Simulation summary

Calculations on a monoclinic SbS2(3 1 -2) slab [C2/m] (S termination above S, S and SbS, from the bulk band edges) with HSE06 yield an electron affinity of 3.74 eV. With HSE06, we obtain for the Be_Al–Te_As pair in zinc-blende aluminium arsenide a net spin moment (charge 0) of 0 μB. Calculations on the N_O–Y_Zr pair in zircon (ZrSiO4) with HSE06 (remark: N_O–Y_Zr(+4) may not be converged; the host may rearrange around N_O–Y_Zr(+4)) yield a net spin moment (charge +4) of 0 μB. Calculations on N on Se's site in Tl2GeSe3 [P-1] (site 2i at 0.22 0.97 0.49) with HSE06 (remark: further charges may be stable) yield a transition level above valence band (0/-1) of 0.04 eV and a transition level below conduction band (0/-1) of 1.56 eV. Calculations on an orthorhombic ordered GeTe0.5Se0.5(0 1 0) slab [Pmc21] (GeTe termination above GeSe) with r2SCAN+rVV10 yield an outer atoms move out from slab middle (Ge) of -0.40 Å and an outer atoms move out from slab middle (Te) of 0.00 Å. With r2SCAN with HSE06 band edges, we obtain for the point defect Cr_Cu in 2H-copper indium oxide an emission width at 300 K (hole capture at charge 0) of 0.34 eV. Calculations on the (001) surface of Fe7Sn8 [P2/m] (ending in half a plane of Fe over Sn) with r2SCAN yield a tensile surface stress averaged over directions of 0.6 N/m. Calculations on the (1 0 -1) facet of monoclinic dicalcium magnesium disilicate (Ca2MgSi2O7) [P21/c] (half a layer of O termination above Ca, half a layer of O and Mg, from the bulk band edges) with r2SCAN yield an ionization potential of 5.83 eV. Calculations on a calcium-ferrite-type CaGa2O4(1 0 1) slab (O (out of GaO) termination above O, Ga (out of GaO) and Ca) with r2SCAN yield a surface energy of 1.39 J/m². With HSE06, we obtain for the (-111) surface of CuB2S4O16 [P-1] (ending in 2 O over B, from the bulk band edges) an electron affinity of 5.23 eV. With r2SCAN with HSE06 band edges, we obtain for the point defect S_P in orthorhombic sodium monophosphide (NaP) [P212121] (4a position with (x, y, z) = (0.15, 0.18, 0.12)) a transition level above valence band (+1/0) of 0.64 eV, a transition level below conduction band (+1/0) of 0.91 eV, a transition level above valence band (0/-1) of 1.02 eV and a transition level below conduction band (0/-1) of 0.53 eV. With HSE06, we obtain for a rhombohedral Ru3Zr2Sb2(10-11) slab [R3m] (half a layer of Sb termination above Ru, Zr, Ru, Sb and Ru, from the bulk band edges) an ionization potential of 4.07 eV. With r2SCAN+rVV10 with HSE06 band edges, we obtain for the point defect Br_i in tetragonal zinc dibromide (ZnBr2) [I41/acd] (in the growth regime where the defect forms most readily) a formation energy with Fermi level in mid gap of 2.81 eV. With HSE06, we obtain for the Ga_Si–S_O pair in quartz (silicon dioxide) [P3221] (remark: Ga_Si–S_O(+3) has rearranged away from the named sites; Ga_Si–S_O(+3) may not be converged) a net spin moment (charge +3) of 0 μB. With r2SCAN, we obtain for a disordered solid solution of In0.5Al0.5N [P63mc] a formation energy of -0.80 eV per atom. With r2SCAN, we obtain for a monoclinic PdEuKO3(1 0 0) slab [C2/m] (O termination above EuO) a surface energy of 0.65 J/m².